First-principles data

| crystal | system | functional | remark | net charge on the attacked B by Bader partitioning [e] | Bader charge q(O) of the leaving atom [e] | net Bader charge on the reacting molecule's O [e] | QTAIM charge of the transferred H atom [e] |
|---|---|---|---|---|---|---|---|
| B/P co-doped amorphous silica (3 B and 2 P per 14 Si, Si28B6P4O75 supercell) | reaction B-O + CH3OH → B-OCH3 + H-O of one molecule with one B-O bond, one 1.38 Å bond selected for a low-lying TS, attacked B [3 O], leaving O [1 B, 1 Si], angle 127° to the bond, product | r2SCAN+rVV10 | the glass is a bond-switching model | 2.42 | -1.48 | -1.40 | 0.66 |